Calculated properties

We ran rev-vdW-DF2//r2SCAN+rVV10 on (cyclopentadienyl)tris(dimethylamido)hafnium adsorbed on a full inhibitor layer of iodoethane (bound by EtI → C2H4* + I* + ½ H2; 2.7 per nm²) on bare W(110) (1.48 nm² cell) (remark: not checked against measurements) and found that its molecular adsorption energy (negative if bound) is -0.65 eV.